First-principles data

r²SCAN gives SrPtP2 [P2/m] a B0 of 79 GPa.

r²SCAN predicts that Sr3S2Se [P-3m1] (on the lattice of Ba3S2Se) has a mean distance to the closest neighbouring atom of 3.237 angstrom and an avg. NN distance at the Sr site (6 neighbors) of 3.248 angstrom.

GFN1-xTB (tight binding) gives tetragonal Ge3Si2 [I41/amd, no. 141] a frequency of the lowest Γ-point optical mode (negative values denote imaginary frequencies) of 56.33 cm-1.

PET-MAD-S 1.6 (machine-learned potential) predicts that Fr2LuAgBr6 [Fm-3m] has a Hill-averaged shear modulus GH of 10.33 GPa, a polycrystalline Young's modulus (Hill) of 27.04 GPa, an elastic tensor component C11 of 38.98 GPa, an elastic tensor component C12 of 15.95 GPa, an elastic tensor component C44 of 9.60 GPa and a Poisson's ratio (Voigt–Reuss–Hill average) of 0.309.

HSE predicts that tetragonal intermetallic Ag2HfZn3 [P4/mmm, no. 123] (on the lattice of Mg2HfZn3) has a theoretical band gap Eg of 0.00 eV.

optB88-vdW predicts that hexagonal tungsten niobium germanide WNbGe2 [P-6m2, no. 187] has an E_form of 0.08 eV per atom.

GGA-PBEsol gives chalcopyrite InAuTe2 an atomic volume of 32.6 Å³ per atom.

r²SCAN gives monoclinic ZrLiAsO5 [C2/c, no. 15] an E_form of -2.47 eV per atom.